Calculated properties

HSE06 run on trigonal C1 Ge3 Si3 Sn1 [#156] (remark: doubtful: it includes the strain energy of another functional's geometry) finished: formation enthalpy = 0.24 eV/atom
SevenNet-0 (machine-learned potential) run on Ir2Ta [Pnma] finished: formation enthalpy = -0.68 eV/atom
LDA run on tetragonal ordered Ti₀.₂₅Zr₀.₇₅O₂ [#115] (remark: doubtful: it includes the strain energy of another functional's geometry) finished: formation enthalpy = -3.69 eV/atom
PET-MAD-S 1.6 (machine-learned potential) run on tetragonal Bi1 Pd6 Te2 [#107] finished: formation enthalpy = -0.31 eV/atom
PBEsol run on CdHgSe2 [Imma] finished: formation enthalpy = -0.29 eV/atom
rev-vdW-DF2 run on Sn3TiS4Se4 [P2/m] finished: formation enthalpy = -0.60 eV/atom
r2SCAN run on tetragonal As4 Be1 Ge2 Sn1 [#121] finished: formation enthalpy = 0.02 eV/atom
HSE06 run on tetragonal ordered Hf₀.₂Zr₀.₈Zn [#123] finished: formation enthalpy = -0.28 eV/atom
LDA run on Pb2ZnO3 [P-3m1] finished: formation enthalpy = -1.25 eV/atom
PET-OMat-S (machine-learned potential) run on trigonal Al5 Co1 [#164] finished: formation enthalpy = -0.10 eV/atom
rVV10 run on tetragonal C1 Cr1 Fe2 Sn1 [#123] (remark: doubtful) finished: formation enthalpy = 0.09 eV/atom
r2SCAN run on hexagonal Cr1 Sb2 Zr6 [#189] finished: formation enthalpy = -0.46 eV/atom
MS1 run on LiBGeS4 [I-4], I-4 order with 78% unlike pairs (remark: doubtful: it includes the strain energy of another functional's geometry) finished: formation enthalpy = -0.65 eV/atom
PBEsol run on hexagonal K1 P1 Zn1 [#187] finished: formation enthalpy = -0.44 eV/atom
rev-vdW-DF2 run on tetragonal La2 O1 S2 [#129] (remark: doubtful: it includes the strain energy of another functional's geometry) finished: formation enthalpy = -2.78 eV/atom
TPSS run on tetragonal Cd1 Sn4 Te5 [#139] (remark: doubtful: it includes the strain energy of another functional's geometry) finished: formation enthalpy = -0.31 eV/atom
r2SCAN run on monoclinic Be1 Pb1 Se3 Sn1 [#11] finished: formation enthalpy = -0.57 eV/atom
LDA run on orthorhombic Fe3 Pd1 [#65] (remark: doubtful: it includes the strain energy of another functional's geometry) finished: formation enthalpy = 0.13 eV/atom
RPA@r²SCAN run on trigonal ordered Hf₀.₅Ti₁.₅BiP [#156] finished: formation enthalpy = -0.83 eV/atom
r2SCAN run on Mn3Co4Ga [I4/mmm] finished: formation enthalpy = -0.18 eV/atom
PBEsol run on orthorhombic Bi1 F6 N1 Se2 [#65] (remark: doubtful: it includes the strain energy of another functional's geometry) finished: formation enthalpy = -1.14 eV/atom
MS0 run on rhombohedral Re3 S4 Te4 Ti1 [#160] (remark: doubtful: it includes the strain energy of another functional's geometry) finished: formation enthalpy = -0.47 eV/atom
r2SCAN run on trigonal ordered Hg₀.₂₅Zn₀.₇₅S₀.₈₇₅Se₀.₁₂₅ [#156] finished: formation enthalpy = -0.74 eV/atom
PBEsol run on tetragonal Au1 In1 Ni2 [#123] finished: formation enthalpy = -0.14 eV/atom